Calculated properties

Calculations on acetic acid adsorbed on a free sheet of graphene (intact molecule, surface coverage 0.77 nm^-2) with r²SCAN+rVV10 yield a slab deformation energy of 0.00 eV, an energy cost of distorting the adsorbate from its free geometry to its adsorbed geometry of 0.00 eV, an adsorbate-surface interaction energy E_int at the adsorbed geometry of -0.33 eV and a ΔEc,nl on adsorption (nonlocal dispersion term) of -0.20 eV.
With rev-vdW-DF2, we obtain for the reaction C2H5* → CH3* + CH2* on Si-terminated Mo3Si(110) (remark: not checked against measurements) a reaction energy relative to isolated adsorbed species, without coadsorbate interactions of 0.30 eV.
With LAK on r²SCAN geometries, we obtain for an O atom (bonded to 4 In; 2.70 Å from the defect) at interstitial H (charge -1; as H on metal; nearest metals In at 1.8 Å, In at 2.2 Å, In at 2.8 Å, In at 3.4 Å and In at 3.5 Å) in amorphous In₂O₃ (a-In₂O₃) (remark: such values missed their lab check; a learned potential made the glass; usually not the lowest form at this charge) a ¹⁷O NMR quadrupolar coupling parameter C_Q of -2.09 MHz.
Calculations on a surface Mo atom (bonded to 10 Mo, and to O of the adsorbate; 0.1 Å above the adsorbate-free surface's top heavy atom; one of 2 alike) beside intact adsorbed MeCHO on bare Mo(110) (coverage 0.89 per nm²) with r²SCAN ΔSCF on r²SCAN+rVV10 geometries yield a Mo 3d5/2 core-level binding energy relative to EF (calibrated against one experimental peak) of 227.86 eV, a Mo 3d5/2 CLS relative to the substrate component of -0.04 eV, an initial-state contribution to the Mo 3d5/2 core-level shift relative to the substrate peak of 0.11 eV and a Mo 3d5/2 XPS shift due to final-state effects, measured from the substrate's own peak of -0.15 eV.
Calculations on P2* ⟶ 2 P* on RuAl(100) with Al termination with optB88-vdW//rev-vdW-DF2 (remark: not checked against measurements) yield a reaction energy relative to isolated adsorbed species, without coadsorbate interactions of -1.07 eV.
With r²SCAN+SOC, we obtain for orthorhombic molybdenum monoboride (remark: not checked against measurements) an a-axis Drude plasma energy squared of 36.9 eV², a (ħω_p,b)² of 45.0 eV² and a c-axis Drude plasma energy squared of 57.9 eV².
With transition-state theory on r²SCAN+rVV10 (no better than guessing on published processes), we obtain for the initial uptake of HfCl4 after the inhibitor bis(dimethylamino)dimethylsilane (100 Pa; a full layer wherever it stays) on clean W(110) vs. amorphous SiO₂ with 4.1 OH/nm² (P_prec = 10 Pa) (remark: this method missed its lab check on sticking probabilities; first steps on ideal surfaces, not a film's selectivity; one patch of a glass that a learned potential made; the slab has a lower form; this approach missed its lab check on selectivity; uptake on SiO2 is rough; uptake on W(110) is rough) a base-10 logarithm of the uptake rate on W(110) relative to SiO₂ at 150 °C of -3.5.
With transition-state theory on ωB97M-V//r²SCAN+rVV10, we obtain for the reaction HfCl4 → HfCl3* + Cl* (dissociative adsorption) on bare α-quartz SiO2(0001), closed by siloxane bridges (1.44 nm² cell) (remark: r2SCAN+rVV10 missed its lab check on barriers; a lower path may exist; may be largely strain; the saddle may be that of another motion) a log10(k/s⁻¹) from the adsorbed state at 300 °C of -23.0 and a log10(k/s⁻¹) from the adsorbed state at 400 °C of -17.8.
With DFT-r2SCAN, we obtain for an Al atom (bonded to 3 O at 1.76 to 1.81 Å and 1 N at 1.87 Å; bonded to the added N; 3.1 Å into the amorphous Al2O3 from the electrode's outer plane) at interstitial N (1.3 Å outside the electrode's outer plane) in a stack of amorphous Al₂O₃ film with Mo(110) top and bottom electrodes and 6.2 × 10¹⁴ cm⁻² of extra oxygen (remark: one small model of the interface; the stack has a lower, rebuilt form; includes a wider rearrangement of the stack) a net atomic charge of Al from Bader analysis of the ground state of 2.56 e and an electron accumulation on the atom upon its core ionization, counted over bands within approx. 1 eV of the Fermi level of 0.02.
Calculations on a full inhibitor layer of (dimethylamino)dimethyl(octyl)silane (bound by SiMe2(nOct)(NMe2) → SiC12H28N* + ½ H2) on clean copper (111) surface (1.3 molecules per nm² in a 1.48 nm² surface cell) with optB88-vdW//r²SCAN+rVV10 (remark: r2SCAN+rVV10 missed its lab check on layers' densities and losses) yield an average reaction energy per molecule of -0.84 eV and a ΔE for re-adding the most weakly bound molecule to the layer of -0.96 eV.
With transition-state theory on PBE0-D3(BJ), we obtain for the gas-phase reaction Si2Cl6 + NH3 → SiCl3(NH2) + SiHCl3 (remark: not checked against measurements; the barrier from the reactants' complex may be much higher) a base-10 logarithm of the per-molecule reaction rate in s⁻¹ at 200 °C and p(co-reactant) = 100 Pa of -10.3, a base-10 logarithm of the per-molecule reaction rate in s⁻¹ at 300 °C and p(co-reactant) = 100 Pa of -7.9 and a base-10 logarithm of the per-molecule reaction rate in s⁻¹ at 400 °C and p(co-reactant) = 100 Pa of -6.3.
Calculations on gaseous SiCl2(thf) (thf: tetrahydrofuran) with PBE0-D3(BJ) yield a dipole moment of 6.36 D, an energy of the highest-lying occupied molecular orbital of -6.36 eV, a calculated energy difference between the LUMO and the HOMO of 5.87 eV, an E_ZPE of 322.3 kJ mol⁻¹, a S°_298 of 412 J/(mol K) and a harmonic vibrational frequency of the most intense IR band of 441 cm-1.
Calculations on V_{Zn}–Sn_{In} in InGaZnO₄ (IGZO) in P2/m (Ga and Zn ordered in rows, charge -1, on the In site with 6 O at 2.17 to 2.23 Å, atom: Sn with 6 O at 2.02 to 2.16 Å, part of the defect) with r²SCAN ΔSCF (remark: such values missed their lab check, which had only other elements) yield a ΔEB(Sn 3d) relative to Sn_Ga (q = +1) of -0.95 eV, an initial-state Sn 3d binding-energy shift with respect to the Sn_Ga defect with charge +1 of -0.93 eV and a Sn 3d XPS shift due to final-state effects (referenced to tin substituting for gallium in the +1 charge state) of -0.02 eV.
Calculations on gaseous TiF (name: titanium monofluoride) with binary-encounter-Bethe (BEB) theory on Hartree-Fock orbitals with an ωB97M-V threshold (remark: not checked against measurements; Hartree-Fock's electronic state may differ from DFT's) yield a total electron-impact ionization cross section at 50 eV of 4.84 Å², a total electron-impact ionization cross section at 70 eV of 5.04 Å², a total electron-impact ionization cross section at 100 eV of 4.96 Å², a total electron-impact ionization cross section at 200 eV of 4.15 Å², a total electron-impact ionization cross section at 500 eV of 2.61 Å² and a total electron-impact ionization cross section at 1000 eV of 1.63 Å².
With r²SCAN+rVV10, we obtain for a C atom (in C2H6N; bonded to 3 H and N; one of 2 alike) of the adsorbed product of the step SiMe3(NMe2) → SiMe3* + NMe2* on bare GaN(10-10) (coverage 1.01 per nm²) (remark: the product may have lower forms) an interatomic distance between bonded C and H atoms of 1.10 Å, an interatomic distance between bonded C and N atoms of 1.45 Å and a vertical offset Δz from the highest non-H atom of the pre-adsorption surface of 2.4 Å.
With B2GP-PLYP-D3(BJ)//ωB97X-D3(BJ), we obtain for gaseous HfF4(thf) (name: tetrafluoro(tetrahydrofuran)hafnium) (remark: not checked against measurements; the ion is at best metastable; a dipole-bound anion wouldn't show in this basis) an adiabatic electron affinity Eea of -0.42 eV.
With r²SCAN+rVV10, we obtain for one H2O molecule in x = 1.5 composition of a-SiOₓ modeled by Si₄₄O₆₆ (solute at rest in its lowest-energy site in one amorphous cell, centred 2.77 Å from the nearest atom of the solute-free host, minimum solute–host separation r(H–O) = 1.92 Å) (remark: the glass is a bond-switching model) a largest harmonic wavenumber of the guest species with the host immobilized of 3820 cm-1, a harmonic wavenumber ν̃ of the 2nd highest guest mode in a rigid glass matrix of 3680 cm-1, a 3rd highest guest harmonic frequency in the frozen-host approximation of 1570 cm-1, a 4th highest guest harmonic frequency in the frozen-host approximation of 510 cm-1, a 5th highest guest harmonic frequency in the frozen-host approximation of 390 cm-1 and a 6th highest guest harmonic frequency in the frozen-host approximation of 300 cm-1.
Calculations on the gas-phase reaction Nb(CH3O)5 → Nb(CH3O)4 + CH3O with rev-vdW-DF2//PBE0-D3(BJ) (remark: not checked against measurements) yield a heat of reaction, ΔH, at 298 K of 382.5 kJ mol⁻¹.
Calculations on TS(PtCl₂(CO)₂ + Si₂H₆ → Pt(SiH₃)Cl(CO)₂ + SiH₃Cl, gas-phase silylation) (2-step reaction in the singlet state, step 1) with ωB97X-D3(BJ) yield a magnitude of the imaginary vibrational frequency of 209 cm-1, a d(Pt–Si) of the additional bond between the reactants of 2.78 Å, a MBO(Pt–Si) for the additional bond between reactants 1 and 2 of 0.17 and a sum of Hirshfeld charges on the atoms of the first reactant of 0.09 e.
With scalar-relativistic PBE0, we obtain for a neutral V atom interacting with a neutral Te atom in vacuum (lowest-energy state found, classical scattering from the repulsive branch, as a function of c.m. collision energy) (remark: not checked against measurements) a momentum-transfer cross section at 100 eV of 4.68 Å², a momentum-transfer cross section at 300 eV of 2.87 Å², a momentum-transfer cross section at 1000 eV of 1.47 Å² and a momentum-transfer cross section at 3000 eV of 0.761 Å².
With r²SCAN+rVV10, we obtain for polar o-Hf₀.₅Zr₀.₅O₂ with 6.25% of the cations replaced by Sn (at zero stress, single quasirandom Hf₁₅Zr₁₅Sn₂O₆₄ supercell without domain walls, tensor axes: 1 long axis, 3 along P (P = 0 in fluorite)) (remark: not checked against measurements) a piezo coefficient d33 of -2.9 pm/V, a piezo coefficient d31 of -4.5 pm/V, a piezo coefficient d32 of -2.1 pm/V, a piezo coefficient d15 of -3.9 pm/V, a piezo coefficient d24 of 6.3 pm/V and a thin-film piezoelectric coefficient d33,f along c, substrate-clamped of -4.70 pm/V.
Calculations on an W atom occupying an Ta site in amorphous TaN (mean value over the sites sampled) with RPBE on r²SCAN geometries (remark: not checked against measurements; a learned potential made the glass; some hops don't start from their lowest state; sites were chosen for an easy hop of the host's atom) yield an energy barrier for hopping into an adjacent Ta vacancy of 1.37 eV.
Calculations on the reaction Cu(acac)2* → Cu(acac)* + acac* on Al-terminated θ-CuAl2(001) (acac: acetylacetonate) with rev-vdW-DF2 (remark: this method missed its lab check; a bond is so stretched that an adsorbate may be little more than its pieces; the saddle has no imaginary mode on a rigid slab; the surface itself rearranges; it probably has a faster way to split) yield a transition-state energy relative to the adsorbed reactant of 0.23 eV.
Calculations on Ta on Si's site in TiSi2 in Fddd (with a the shortest axis and c the longest) with r²SCAN + defect scattering theory (remark: not checked against measurements) yield an average residual resistivity per at.% over crystal directions, dilute limit of 28.8 μΩ cm per at.%, a Δρ0,a/c in the dilute limit of 28.0 μΩ cm per at.%, a dρ_0,b/dc (c → 0) of 28.9 μΩ cm per at.% and a specific residual resistivity along the c axis (dilute limit) of 29.4 μΩ cm per at.%.
With rev-vdW-DF2//r²SCAN+rVV10, we obtain for the reaction Ni(CO)2* + 2 Cl* → Ni vacancy + NiCl2(CO)2(g) at a top Ni atom (originally bonded to 5 Cl) on (101̄4) NiCl₂ surface (1.44 nm² surface cell) (remark: not checked against measurements) an etch product desorption energy of 1.14 eV.
With DFT-r2SCAN, we obtain for S_{O} in monoclinic gallium oxide (ground-state configuration in each charge state) (remark: not checked against measurements) a defect relaxation volume for q = 0 of 11.3 Å^3, a biaxial strain coefficient of the formation energy, (001) plane, tensile strain positive, charge state q = 0 of -117 meV/% and a strain derivative of the defect formation energy under uniaxial tension along [100], charge state 0 of -6 meV/%.
Calculations on O_{P} in zinc-blende indium phosphide (-1 charge state, excluding phonon scattering by free carriers) with HSE06 (partly with r²SCAN force constants) + T-matrix and Boltzmann transport (remark: the same calculation in r2SCAN missed its lab check on dopants that give free carriers; the defect's scattering is probably a little low; from a small supercell, whose images affect the defect strongly) yield a phononic thermal conductivity at 300 K with 1 × 10¹⁷ defects per cubic centimeter of 71.4 W/(m K), a kL (300 K, defect conc. 1e18 cm⁻³) of 68.9 W/(m K), a κph (T = 300 K, n_def = 1 × 10¹⁹ cm⁻³) of 55.0 W/(m K), a κph (T = 300 K, N_def = 1 × 10²⁰ cm⁻³) of 30.5 W/(m K) and a κph (T = 300 K, n_def = 1 × 10²¹ cm⁻³) of 13.8 W/(m K).
With rev-vdW-DF2, we obtain for Al(EtCp)Cl adsorbed on Al/Ir-terminated IrAl(110) (remark: this method missed its lab check) a formation energy relative to Al(s), CH₄(g), HCl(g) and H₂(g) of 2.61 eV.
Calculations on the reaction 1/2 I2(g) → I(surface) on I adsorbed on clean NiAl(110), coverage 1.1 nm⁻² (0.92 nm² surface cell) with r²SCAN+rVV10 (remark: this method missed its lab check) yield an average reaction energy from zero to this coverage of -1.81 eV.
Calculations on dicarbonyl(methylcyclopentadienyl)(nitrosyl)molybdenum adsorbed on a full inhibitor layer of (dimethylamino)trimethylsilane (bound by SiMe3(NMe2) + H* → SiC3H9* + C2H7N; 2.7 per nm²), less one molecule per cell, on amorphous Al₂O₃ surface with an OH density of 7.2 nm⁻² (1.11 nm² supercell) with transition-state theory on r²SCAN+rVV10 (remark: not checked against measurements; one patch of a glass that a learned potential made; the slab has a lower form; with estimated vibrations) yield a kB T² d ln k_des/dT for molecular desorption at 250 °C of 0.81 eV, a log10 of the prefactor of molecular desorption in s⁻¹ at 250 °C of 19.6, a log10 of the molecular desorption rate constant in s⁻¹ at 150 °C of 9.9, a log10 of the molecular desorption rate constant in s⁻¹ at 250 °C of 11.8 and a log10 of the molecular desorption rate constant in s⁻¹ at 350 °C of 13.0.
With r²SCAN+rVV10//rev-vdW-DF2, we obtain for CH3NC(CH3)NCH2 adsorbed on Ru(10-11) (remark: the same calculation in rev-vdW-DF2 missed its lab check) an Ead (negative = bound) of -4.17 eV and a formation energy E_f with respect to gaseous CH₄, NH₃ and H₂ of 2.75 eV.
Calculations on the cyclic adsorbate cyclo[C(CH₃)(O)CHCHCHCH] on a Rh(211) slab with rev-vdW-DF2 yield a closest O(ads)–Rh(surf) contact of 2.04 Å, a closest C(ads)–Rh(surf) contact of 2.14 Å, a longest intra-adsorbate C-C bond length of 1.54 Å and an intra-adsorbate C–O bond length of 1.46 Å.